DFT results

- YbLuO2Cl2 (P2/m): B3LYP (remark: doubtful: it includes the strain energy of another functional's geometry) mixing enthalpy with respect to R-3m YbOCl and R-3m LuOCl -0.089 meV atom⁻¹
- Yb3LuO4Cl4 (No. 6): MACE-MPA-0 (machine-learned potential) (remark: doubtful: it includes the strain energy of another functional's geometry) mixing enthalpy with respect to R-3m YbOCl and R-3m LuOCl -11.92 meV atom⁻¹
- YbLu3O4Cl4 (No. 6): HSE06+D3(BJ) (remark: doubtful: it includes the strain energy of another functional's geometry) mixing enthalpy with respect to R-3m YbOCl and R-3m LuOCl 0.026 meV atom⁻¹